DFT results

rhombohedral Cs2Co2O5 in R-3m, #166, double counting: fixed, kelvin: 600
functional: PBEsol+DMFT at 600 K with a fixed double counting, paramagnetic
mass enhancement by DMFT: 2.9
electronic heat capacity coefficient γ by DMFT, per formula unit: 101.2 mJ/(mol K²)
paramagnet's largest lasting local moment along one axis by DMFT: 1.5 μB
largest instantaneous local moment along one axis by DMFT: 2.14 μB

4H-BaCrO3 in P63/mmc
functional: PBEsol+DMFT at 600 K, paramagnetic
mass enhancement by DMFT: 3.6
electronic heat capacity coefficient γ by DMFT, per formula unit: 29.3 mJ/(mol K²)
largest instantaneous local moment along one axis by DMFT: 2.31 μB
paramagnet's largest lasting local moment along one axis by DMFT: 1.7 μB
paramagnet's gap by DMFT: 0.0 eV

Ti3Fe2Co2Sn in R-3m, double counting: fixed, kelvin: 600
functional: PBEsol+DMFT at 600 K with a fixed double counting, paramagnetic
mass enhancement by DMFT: 1.7
electronic heat capacity coefficient γ by DMFT, per formula unit: 29.3 mJ/(mol K²)
paramagnet's largest lasting local moment along one axis by DMFT: 0.4 μB
largest instantaneous local moment along one axis by DMFT: 1.69 μB

hollandite KRu4O8
functional: PBEsol+DMFT at 600 K, paramagnetic
mass enhancement by DMFT: 1.8
electronic heat capacity coefficient γ by DMFT, per formula unit: 40.6 mJ/(mol K²)
largest instantaneous local moment along one axis by DMFT: 1.65 μB
paramagnet's largest lasting local moment along one axis by DMFT: 0.7 μB
paramagnet's gap by DMFT: 0.0 eV